Crystal & Symmetry & Case & Functional & Remark & Result \\
\hline
cubic intermetallic Hf$_{2}$CrMn & Fm$\bar{3}$m, no. 225 & -2% uniaxial strain parallel to [111] & DFT (PBEsol) & - & net moment 0.62 μB/atom \\
TiS & P-6m2 & +2.4% biaxial strain in the (11-20) plane & r2SCAN meta-GGA & - & density of states within about 0.2 eV of the Fermi level 0.152 states/eV per atom; mean Fermi velocity 2.399 10⁵ m/s; energy relative to the unstrained cell 16.04 meV/atom; mean in-plane stress, positive in tension 7.353 GPa \\
orthorhombic N & C222$_{1}$, no. 20 & at a pressure of 1 GPa & r²SCAN+D3(BJ) & - & volume 16.9 Å³/atom \\
tetragonal strontium vanadium nickel arsenide (SrVNiAs$_{2}$) & I$\bar{4}$m2, no. 119 & - & r2SCAN meta-GGA & - & volume 19.8 Å³/atom \\
tetragonal beryllium cadmium sulfide (BeCd$_{3}$S$_{4}$) & I$\bar{4}$2m, no. 121 & +1% uniaxial strain parallel to [110] & PET-OMAD-S (machine-learned potential) & - & energy relative to the unstrained cell 0.457 meV/atom; uniaxial stress, positive in tension 0.688 GPa \\
cubic strontium molybdenum sulfide (SrMoS$_{3}$) & Pm$\bar{3}$m, no. 221 & at a pressure of 4.5 GPa & HSE03 & - & calculated band gap 0.00 eV \\
MnFe3B4 & Pmm2 & - & r2SCAN meta-GGA & doubtful & volume 8.2 Å³/atom \\
rhombohedral magnesium cadmium zinc oxide (Mg$_{3}$CdZn$_{3}$O$_{7}$) & R3m, no. 160 & under biaxial strain of -2.4% in the (0001) plane & r2SCAN meta-GGA & - & calculated band gap 0.88 eV \\